With BEEF-vdW on rescaled rev-vdW-DF2 geometries, we obtain for Hf in place of one Si atom 4.5 Å below the Mo/Si-terminated tetragonal MoSi2(110) surface (remark: the same calculation in rev-vdW-DF2 missed its lab check on pure metals) a substitutional energy of Hf at the Si site (μ_Hf and μ_Si from the pure solids) of 1.63 eV.
Calculations on the Rh_Ru defect 4.2 Å below the Ru(0001) surface with BEEF-vdW on rescaled rev-vdW-DF2 geometries (remark: the same calculation in rev-vdW-DF2 missed its lab check on pure metals) yield a substitutional energy of Rh at the Ru site (μ_Rh and μ_Ru from the pure solids) of -0.03 eV.